## Sn3Ge2SiN8 [#160], under 1.5 GPa
PET-OMat-S (machine-learned potential) results
average volume per atom: 11.5 Å³ per atom

## Li2GeSSe2 [#36]
PET-OMat-S (machine-learned potential) results
average volume per atom: 23.2 Å³ per atom

## AgYO2 [#194], under 8 GPa
CHGNet 0.3.0 (machine-learned potential) results
average volume per atom: 15.9 Å³ per atom

## Nb3CN2 [Ima2]
DFT (PBEsol) results
average volume per atom: 11.5 Å³ per atom